Within r²SCAN+rVV10, the reaction H2S(g) → SH* + H* (dissociative adsorption) at two neighbouring rebonded atoms at a step's foot (bare Si and bare Si) on otherwise H-covered Si(001)-2×1 with rebonded SB steps (4.73 nm² cell) (remark: not checked against measurements) is found to have an adsorption energy before reaction, E(adsorbed) − E(separated) of -0.57 eV and an energy of reaction, from isolated reactants to product of -2.87 eV.

Within HSE06-D3(BJ)//r²SCAN+rVV10 with a CCSD(T) cluster correction, the etch step (*O)2SiF2 + H2O(g) → (*O)SiF2(OH) + *OH (H2O breaking the Si-O back bond; once the site has reacted with 1 HF) on (101) face of low cristobalite (SiO$_2$) bearing 4.9 F atoms per nm² (1.63 nm² slab model) (remark: not checked against measurements) is found to have an E$_{ads}$ = E(surface + reactant) − E(surface) − E(reactant) of -0.22 eV and a ΔE$_{rxn}$ from isolated reactants to product of 0.06 eV.

The reaction SiH2Cl2(g) → SiHCl2* + H* (dissociative adsorption) at the two atoms of one dimer (bare Si and bare Si) on clean Si(001)-(2×1) with one top-layer Ge neighbour that is not bonded to the reaction site, at the nearest like site (lateral cell area of 2.36 nm²) was studied in HSE06-D3(BJ)//r²SCAN+rVV10 (remark: not checked against measurements), where its adsorption energy before reaction, E(adsorbed) − E(separated) equals -0.65 eV and its energy of reaction, from isolated reactants to product equals -2.49 eV.

Within rev-vdW-DF2//r²SCAN+rVV10, the reaction SiH4(g) → SiH3* + H* (dissociative adsorption) at two neighbouring top atoms (bare C and bare C) on 4H-SiC (000$\bar{1}$) surface with the remaining sites H-covered (lateral cell area of 0.98 nm²) (remark: not checked against measurements) is found to have an adsorption energy before reaction, E(adsorbed) − E(separated) of -0.26 eV and an energy of reaction, from isolated reactants to product of -4.37 eV.

Within r²SCAN+rVV10, the reaction GeH4(g) → GeH3* + H* (dissociative adsorption) at the two atoms of one dimer (bare Ge and bare Ge) on otherwise H-covered Ge(001)-2×1 (2.56 nm² cell) (remark: not checked against measurements) is found to have an adsorption energy before reaction, E(adsorbed) − E(separated) of -0.36 eV and an energy of reaction, from isolated reactants to product of -1.84 eV.

The etch step (*N)2(*NH)GeF + H2O(g) → (*N)2GeF(OH)···*NH2 (H2O adding across the Ge-N back bond (to *NH); Ge in place of the reacting Si atom) on β-Si3N4(0001) with 6.0 NH2 and 6.0 NH per nm² (1.50 nm² cell) was studied in r²SCAN+rVV10 (remark: not checked against measurements), where its E$_{ads}$ = E(surface + reactant) − E(surface) − E(reactant) equals -0.49 eV and its ΔE$_{rxn}$ from isolated reactants to product equals 0.11 eV.